First-principles data

According to r2SCAN meta-GGA, GaZnPdNi (No. 99) has a mean interband ε2 from 800 to 2500 nm of 16.
At the r2SCAN + SOC level, Sc4Y3LaO12 (No. 6) shows a r2SCAN gap with the coupling of 4.84 eV.
At the r2SCAN meta-GGA level, Zr4AuC2Bi (No. 187) shows an interband ε2 (3 eV) of 13 and an interband ε2 (5 eV) of 9.7.
At the r2SCAN meta-GGA level, ZnRuFe2N (No. 123) shows a states at the Fermi level of 0.55 per eV per atom.
According to r2SCAN meta-GGA, Sc6SbAs5 (No. 12) has a reflectance (450 nm) of 42 %, a reflectance (550 nm) of 42 %, a reflectance (633 nm) of 43 % and a reflectance (650 nm) of 43 %.
At the r2SCAN meta-GGA level, the 189Os Mössbauer effect in OsGaLi4O6 (No. 5) shows an isomer shift against a source of ¹⁸⁹Ir (Os) of -0.21 mm/s.
At the r2SCAN meta-GGA level, Pt6BaSb4 (No. 121) shows an electrons per atom (filled shells, Ba 5p) of 6.0, a band centre from the Fermi level (filled shells, Ba 5p) of -13.57 eV, an electrons per atom (filled shells, Pt 5d) of 9.1, a band centre from the Fermi level (filled shells, Pt 5d) of -3.41 eV, an electrons per atom (filled shells, Sb 5s) of 1.7 and a band centre from the Fermi level (filled shells, Sb 5s) of -10.04 eV.
At the r2SCAN meta-GGA level, YbYAgS3 (C2/m) shows a resistivity times mean free path along worst axis of 385 ×10⁻¹⁶ Ω m².